First-principles data

Within DFT (r2SCAN), hemimorphite (Zn₄Si₂O₇(OH)₂·H₂O) is found to have a hole effective mass along c of 4.4 mₑ, a hole effective mass along a of 4.5 mₑ and a hole effective mass along the b axis of 6.2 mₑ.